Computed values

LiSbSe2 in C2/c, #15 was studied in r2SCAN+rVV10, where its average volume per atom equals 24 Å^3/atom.

Mg(CH5N3)6(BH4)2 in R-3, #148 was studied in r2SCAN+rVV10, where its depth of the hole polaron level equals 2.06 eV and its energy gain upon hole self-trapping equals 0.764 eV.

Within DFT-r2SCAN, CaCuGe2O6 in C2/c, #15 is found to have an elongation of the equilibrium crystal habit of 1.24, an ECS flatness of 1.17, a Wulff area fraction of the main facet family of 34 %, an area-weighted mean surface energy from the Wulff construction of 0.88 J/m^2, an energy of formation for a particle 5 nanometres in size of -1.846 eV atom⁻¹ and an ECS sphericity of 0.91.

Rh2HfGa in I4/mmm was studied in DFT-r2SCAN, where its net magnetic moment μ equals 0.0 Bohr magnetons per atom.

Y3SnSe2 in C2/c, #15 was studied in r2SCAN+rVV10, where its average volume per atom equals 26 Å^3/atom.

Within DFT-r2SCAN, Sr2GdOsO6 in C2/m, #12 is found to have a compression modulus of 148 GPa.

Within band alignment in G0W0 (on r2SCAN's bands), an In2Ti2O7(110) slab in C2/m, #12 (remark: about 0.6 eV more on a face of like energy) is found to have a G0W0 driving force for photocatalytic hydrogen evolution at pH 7 of 0.47 eV and a limiting driving force for water splitting at pH 7 on the most stable surface (G0W0) of 0.47 eV.

Y4HfIr5 in P4/mmm, #123 was studied in DFT-r2SCAN, where its rigidity modulus equals 54 GPa and its E-modulus equals 145 GPa.

an Y15Ag16SbSe32(1-11) slab in P1, #1 was studied in DFT-r2SCAN, where its surface energy equals 0.5 J/m^2.

Ta3Cr3N in Fd-3m was studied in r2SCAN+rVV10, where its compression modulus equals 266 GPa.

Within DFT-r2SCAN, Ba3Cu4Sb4 in C2/m, #12 is found to have a formation energy of -0.7 eV atom⁻¹.

Within revTPSS, L12-ordered Cu3Ag is found to have a formation energy of 0.1 eV atom⁻¹.